Compound, System, Method, Remark, Core-level In 3d binding-energy shift (relative to its element's mean in the defect-free film) [eV]
amorphous InGaZnO4 of low density (5.53 g/cm³), "In atom (with a share of the trapped electrons; neighbours O at 2.14, 2.21, 2.30 and 2.42 Å; nearest metal Zn at 2.61 Å; 4.13 Å from the defect) at an O vacancy holding one H (charge -1; as H on metal; the missing O was bonded to 1 Ga and 2 Zn; nearest metals Ga at 1.6 Å, Zn at 2.4 Å, Zn at 2.8 Å, Zn at 3.3 Å and Ga at 3.3 Å)", r2SCAN ΔSCF, "not checked against measurements; a learned potential made the glass; metals trap two of the electrons, and in HSE06 such forms are almost never as stable as charge +1; without the cell's charged background, about 0.2 eV higher per unit of positive charge", 0.02